[r2SCAN+rVV10] W (110), bare, MoOF4 adsorbed, simulation cell cross-section 1.13 nm² (remark: the adsorbed molecule has a nearly broken bond): minimum interatomic distance between Mo of the adsorbed molecule and W of the substrate surface = 2.69 Å, minimum interatomic distance between F of the adsorbed molecule and W of the substrate surface = 2.00 Å, minimum interatomic distance between O of the adsorbed molecule and W of the substrate surface = 2.01 Å, largest Mo-F bond stretch on adsorption = 22 %, sum of the Bader net atomic charges over the adsorbed molecule = -1.71 e